crystal, space group, functional, remark, result
Li2PtP2, P4/mbm, DFT (r2SCAN), -, Vzz(Li) -0.01 ×10²¹ V/m²; Vzz(P) -7.73 ×10²¹ V/m²; P quadrupolar asymmetry parameter ηQ 0.96
Mn3Pd4Zn, I4/mmm, r²SCAN + spin-orbit coupling, -, orbital moment μL of Pd for spins parallel to the c axis 0.007 μB; Pd orbital magnetic moment (spin quantization axis along a) 0.008 μB
ZnGa, Cmcm, DFT (r2SCAN), -, average volume per atom 16 Å³ per atom
ordered Ta0.5Nb0.5C, R3m, DFT (r2SCAN), -, worst-axis ρ0λ 226 ×10⁻¹⁶ Ω m²
BaAgCuCl5, C2/c, r²SCAN+U+rVV10, -, unscreened plasma frequency 0.52 eV; Fermi velocity vF (rms) 1.12 ×10⁵ m/s; resistivity–mean free path product (ρλ) 222 ×10⁻¹⁶ Ω m²; lowest free-carrier plasma energy 0.27 eV; max. plasma freq. 0.68 eV; product of bulk resistivity and mean free path (ρ0λ) along the optimal axis 131 ×10⁻¹⁶ Ω m²
Pd3Au2Zn, Cmmm, DFT (r2SCAN), -, nearest-neighbour Pd–Zn distance 2.63 Å; nearest-neighbour Pd–Au distance 2.70 Å
TiCu2Si2, I4/mmm, DFT (r2SCAN), -, worst-axis ρ0λ 39.3 ×10⁻¹⁶ Ω m²
C20H20F6O4PS12, P-1, r²SCAN+rVV10, -, interband part of Im ε(ω) at a photon energy of 0.5 eV 0.02; interband part of Im ε(ω) at a photon energy of 0.75 eV 0.00; interband part of Im ε(ω) at a photon energy of 1 eV 0.00; interband part of Im ε(ω) at a photon energy of 1.25 eV 0.93; interband part of Im ε(ω) at a photon energy of 1.5 eV 0.60; interband part of Im ε(ω) at a photon energy of 2 eV 0.15
CdV2O6, C2/m, DFT (r2SCAN), -, Cd 4d PDOS per atom integrated over occupied states 9.9; centroid of the occupied Cd 4d PDOS (E_VBM = 0) -5.85 eV; V 3d PDOS per atom integrated over occupied states 2.9; centroid of the occupied V 3d PDOS (E_VBM = 0) -2.99 eV; O 2p PDOS per atom integrated over occupied states 4.8; centroid of the occupied O 2p PDOS (E_VBM = 0) -2.09 eV
RbBi(SeO4)2, R-3, r²SCAN shifted to the HSE06 gap + spin-orbit coupling, -, refractive index perpendicular to the c axis at 589 nm 1.87; c-axis refractive index at 589 nm 1.90
GaTiI4, C2/m, r²SCAN+U+rVV10, -, net magnetic moment μ 0.0 Bohr magnetons per atom
K2CaZr(C2O4)4·8H2O, I-4, r²SCAN+rVV10, -, Zr NQCC (absolute value) 5.68 MHz; highest pure quadrupole resonance frequency of zirconium 1.70 MHz
Ag5InCl12, P-1, r²SCAN+rVV10, -, net magnetic moment μ 0.2 Bohr magnetons per atom
TlPdCl3, Pm-3m, DFT (r2SCAN), -, average volume per atom 24 Å³ per atom
CoPt6Cu, P4/mmm, DFT (r2SCAN), "metallic, and in good metals electrons carry most of the heat", B/G 2.80; longitudinal speed of sound 4.41 km/s; sound velocity vT (shear mode) 2.17 km/s; average sound speed v_avg 2.43 km/s; Debye temperature TD 298 K; amorphous limit of the lattice thermal conductivity 0.82 W m⁻¹ K⁻¹
Hf6P2N, C2/m, DFT (r2SCAN), -, Hf 5d partial density of states at the Fermi level per eV per Hf atom 0.56; P 3p partial density of states at the Fermi level per eV per P atom 0.056; N 2p partial density of states at the Fermi level per eV per N atom 0.063
K3NaCr2O8, C2/c, DFT (r2SCAN), -, nearest-neighbour Cr–O distance 1.62 Å; nearest-neighbour Na–O distance 2.34 Å; nearest-neighbour K–O distance 2.61 Å
Y2Ir4AlSn3, P-4m2, DFT (r2SCAN), -, Fermi-level density of states g(EF) in the presence of SOC 0.57 per eV per atom
LaScIr4, F-43m, DFT (r2SCAN), -, compression modulus 205 GPa
AuCm3O6, P-1, r²SCAN shifted to the HSE06 gap, -, direct-transition absorption onset at α = 1 × 10⁴ cm⁻¹ 2.86 eV; calculated onset–gap separation (E_onset − E_gap) 0.26 eV; direct-transition absorption onset at α = 10 × 10⁴ cm⁻¹ 3.34 eV; α_direct at λ = 589 nm 0.00 per μm; η_max of an ideal 0.5 μm thick solar cell (direct transitions only) 5.4 %
La3Cu2Zn, P4/mmm, DFT (r2SCAN), -, optical reflectivity R at 450 nm 56 %; optical reflectivity R at 550 nm 57 %; optical reflectivity R at 633 nm 55 %; optical reflectivity R at 650 nm 55 %
Ba3Ag2Ge2, C2/m, hybrid DFT (HSE06), -, calculated VBM–CBM gap 0.0 eV
Ca2Ni3PtAs4, P-4m2, DFT (r2SCAN), -, average volume per atom 17 Å³ per atom
Ti6MoNi5, Immm, DFT (r2SCAN), -, unscreened plasma frequency 2.58 eV; Fermi velocity vF (rms) 1.78 ×10⁵ m/s; resistivity–mean free path product (ρλ) 14.5 ×10⁻¹⁶ Ω m²; lowest free-carrier plasma energy 2.42 eV; max. plasma freq. 2.70 eV; product of bulk resistivity and mean free path (ρ0λ) along the optimal axis 13.3 ×10⁻¹⁶ Ω m²